Crystal  Symmetry  Theory  Result
Bi2In2TeSe5  R3m  HSE06 with spin-orbit coupling  α_R (VBM, HSE06) 1.78 eV Å; overall weight of one spin axis in the CB-edge spin texture with the HSE06 hybrid functional 50 %; difference between the minimum direct gap and the fundamental gap (HSE06+SOC) 0.02 eV; overall proportion of VBM spin polarization along one axis from HSE06 50 %; HSE06 VBM valley splitting 0.000 meV
RbBiF₄  P2₁, monoclinic  HSE06 with spin-orbit coupling  α_R (VBM, HSE06) 0.10 eV Å; overall weight of one spin axis in the CB-edge spin texture with the HSE06 hybrid functional 99 %; difference between the minimum direct gap and the fundamental gap (HSE06+SOC) 0.04 eV; overall proportion of VBM spin polarization along one axis from HSE06 58 %; HSE06 VBM valley splitting 0.000 meV
cadmium diarsenide  I4₁22, tetragonal  HSE06 with spin-orbit coupling  α_R (VBM, HSE06) 0.34 eV Å; overall weight of one spin axis in the CB-edge spin texture with the HSE06 hybrid functional 86 %; difference between the minimum direct gap and the fundamental gap (HSE06+SOC) 0.58 eV; overall proportion of VBM spin polarization along one axis from HSE06 95 %; HSE06 VBM valley splitting 0.000 meV
Bi₃TeBr₇  R3m, rhombohedral  HSE06 with spin-orbit coupling  α_R (VBM, HSE06) 0.61 eV Å; overall weight of one spin axis in the CB-edge spin texture with the HSE06 hybrid functional 50 %; difference between the minimum direct gap and the fundamental gap (HSE06+SOC) 0.06 eV; overall proportion of VBM spin polarization along one axis from HSE06 50 %; HSE06 VBM valley splitting 0.000 meV
GaH₂Br₅  P1, triclinic  HSE06 with spin-orbit coupling  α_R (VBM, HSE06) 0.09 eV Å; overall weight of one spin axis in the CB-edge spin texture with the HSE06 hybrid functional 95 %; difference between the minimum direct gap and the fundamental gap (HSE06+SOC) 0.00 eV; overall proportion of VBM spin polarization along one axis from HSE06 65 %; HSE06 VBM valley splitting 0.000 meV
Li₈N₂Te  I4₁md, tetragonal  HSE06 with spin-orbit coupling  α_R (VBM, HSE06) 0.08 eV Å; difference between the minimum direct gap and the fundamental gap (HSE06+SOC) 0.16 eV; overall proportion of VBM spin polarization along one axis from HSE06 50 %; HSE06 VBM valley splitting 0.000 meV